According to LDA, Hf$_{2}$InC MAX phase has a density of states within about 0.2 eV of the Fermi energy of 0.250 states/eV per atom.

At the PBEsol level, Sc$_{4}$Sb$_{2}$PSe (P4/mmm) shows a density of states within about 0.2 eV of the Fermi energy of 0.276 states/eV per atom.

At the r2SCAN level, CaAuAs (P-62m) (remark: doubtful) shows a density of states within about 0.2 eV of the Fermi energy of 0.090 states/eV per atom and a relative energy vs. the P-6m2 polymorph of 31.50 meV per atom.

At the HSE06 level, AgCu$_{2}$LaBi$_{2}$ (P-3m1) shows a density of states within about 0.2 eV of the Fermi energy of 0.062 states/eV per atom.